Formula, Symmetry, Case, Theory, Result
Rb2TeSeS4, P1, -, DFT-HSE06, computed Eg 2.1 eV
MgIn2S3, P-3m1, using the MgY2S3 cell parameters, DFT-r2SCAN, "C33 121.7 GPa; C44 35.33 GPa; polycrystalline Poisson's ratio ν (Hill average) 0.326; longitudinal wave speed cL in a polycrystal 5.026 km s⁻¹; speed of sound (shear waves, polycrystal) 2.552 km s⁻¹; Debye characteristic temperature from elastic data 313.0 K"